{"formula": "(CH3)3CNH2* dissociation to CH3C(CH2)(CH3)NH2* + H* on N(CH3)2/Mo(110) with 3.6 N(CH3)2 species/nm²", "case": "in-plane cell area 1.12 nm²", "xc": "harmonic transition-state theory on optB88-vdW//rev-vdW-DF2", "remark": "the same calculation in rev-vdW-DF2 missed its lab check on clean surfaces' barriers; the layer rearranges into a higher form than its reference, and a lower one may exist; may be too fast, as any rise to the separated fragments isn't counted", "log10(k_1/s⁻¹), forward step, T = 200 °C": 4.6, "log10(k_1/s⁻¹), forward step, T = 300 °C": 6.0, "log10(k_1/s⁻¹), forward step, T = 400 °C": 6.9, "log10(s_r) at 300 °C, with s_r the reactive sticking coefficient without blocking by the layer": -9.3}
{"formula": "surface reaction NH3* → NH2* + H* over Ru(10-15) at a Me-amd coverage of 2.4 per nm²", "case": "1.69 nm² cell, Me-amd: N,N'-dimethylacetamidinate", "xc": "harmonic transition-state theory on r2SCAN+rVV10//rev-vdW-DF2", "remark": "the same calculation in rev-vdW-DF2 missed its lab check on clean surfaces' barriers", "log10(k_1/s⁻¹), forward step, T = 200 °C": 3.0, "log10(k_1/s⁻¹), forward step, T = 300 °C": 4.8, "log10(k_1/s⁻¹), forward step, T = 400 °C": 6.0, "lg(k_rev/s⁻¹) at 300 °C, site-normalised, unit coverages": -1.2}
{"formula": "the reaction CH3N* → CH2N* + H* on Ni/Si-terminated NiSi(010) (axes b < a < c)", "xc": "harmonic transition-state theory on r2SCAN+rVV10//rev-vdW-DF2", "remark": "the same calculation in rev-vdW-DF2 missed its lab check on barriers; the barrier may be too low, as DFT didn't follow the whole path", "log10(k_1/s⁻¹), forward step, T = 200 °C": 0.2, "log10(k_1/s⁻¹), forward step, T = 300 °C": 2.4, "log10(k_1/s⁻¹), forward step, T = 400 °C": 3.9, "lg(k_rev/s⁻¹) at 300 °C, site-normalised, unit coverages": 5.0}
{"formula": "step in which adsorbed RhCl(CO)2 and adsorbed Si react to give adsorbed Rh(CO)2 and adsorbed SiCl on Rh(100)", "xc": "harmonic transition-state theory on rev-vdW-DF2", "remark": "this method missed its lab check on barriers; a lower path, on which other bonds change too, may exist", "log10 of the forward reaction rate per site in s⁻¹ at unit coverages and 200 °C": 4.3, "log10 of the forward reaction rate per site in s⁻¹ at unit coverages and 300 °C": 5.8, "log10 of the forward reaction rate per site in s⁻¹ at unit coverages and 400 °C": 6.9, "lg(k_rev/s⁻¹) at 300 °C, site-normalised, unit coverages": 3.5}
{"formula": "AlCl2* + NiCl2* → AlCl3* + NiCl* on Ni2Al3(10-11) (Al termination)", "xc": "harmonic transition-state theory on RPBE//rev-vdW-DF2", "remark": "the path may rise further; only an estimate, as no saddle converged", "log10 of the forward reaction rate per site in s⁻¹ at unit coverages and 200 °C": 2.3, "log10 of the forward reaction rate per site in s⁻¹ at unit coverages and 300 °C": 4.0, "log10 of the forward reaction rate per site in s⁻¹ at unit coverages and 400 °C": 5.2, "lg(k_rev/s⁻¹) at 300 °C, site-normalised, unit coverages": 2.2}
{"formula": "the reaction NiCp(NO)* → Ni(cyclo[CCHCHCHCH])(NO)* + H* on Ni-terminated δ-Ni2Si(100) (axes b < a < c) precovered with 3.8 Cl per nm²", "case": "1.05 nm² cell", "xc": "harmonic transition-state theory on optB88-vdW//rev-vdW-DF2", "remark": "the same calculation in rev-vdW-DF2 missed its lab check on clean surfaces' barriers; the layer rearranges into a higher form than its reference, and a lower one may exist; an adsorbate's ring lies on the surface, and has nearly left its metal; no saddle was found on the path; may be too fast, as any rise to the separated fragments isn't counted", "log10(k_1/s⁻¹), forward step, T = 200 °C": -1.6, "log10(k_1/s⁻¹), forward step, T = 300 °C": 1.1, "log10(k_1/s⁻¹), forward step, T = 400 °C": 3.0}
{"formula": "reaction Al(N(CH3)2)2(CH3)* → Al(N(CH3)2)2* + CH3* on Al-terminated D023-ZrAl3(110)", "xc": "harmonic transition-state theory on r2SCAN+rVV10//rev-vdW-DF2", "remark": "the same calculation in rev-vdW-DF2 missed its lab check on barriers; no saddle was found on the path", "log10(k_1/s⁻¹), forward step, T = 200 °C": 8.6, "log10(k_1/s⁻¹), forward step, T = 300 °C": 9.6, "log10(k_1/s⁻¹), forward step, T = 400 °C": 10.4, "lg(k_rev/s⁻¹) at 300 °C, site-normalised, unit coverages": 11.0, "log10 of the reactive sticking coefficient at 300 °C": 0.0}
{"formula": "reaction AlH3(N(CH3)3)* → AlH2(N(CH3)3)* + H* on Al-terminated RuAl(100) precovered with 1.9 chd per nm²", "case": "1.61 nm² cell, chd: 1,3-cyclohexadiene", "xc": "harmonic transition-state theory on rev-vdW-DF2", "remark": "this method missed its lab check on clean surfaces' barriers; may be too fast, as any rise to the separated fragments isn't counted", "log10(k_1/s⁻¹), forward step, T = 200 °C": 5.9, "log10(k_1/s⁻¹), forward step, T = 300 °C": 7.2, "log10(k_1/s⁻¹), forward step, T = 400 °C": 8.1, "log10(s_r) at 300 °C, with s_r the reactive sticking coefficient without blocking by the layer": 0.0}